Simulation summary

formula	symmetry	case	theory	remark	result
the reaction Mo((CH3)3CN)2Cl* → Mo((CH3)3CN)Cl* + (CH3)3CN* on Mo(110)	-	-	r2SCAN+rVV10//rev-vdW-DF2	this method puts whole depositions too far uphill	reaction energy with each species adsorbed separately -1.22 eV
hexagonal ruthenium	P6₃/mmc	exchange of a solute Cu atom with a neighboring Ru vacancy, jump vector (1, 1, 0) in fractional coordinates, jump length 2.7 Å	RPBE	not checked against measurements	energy barrier Eb 1.08 eV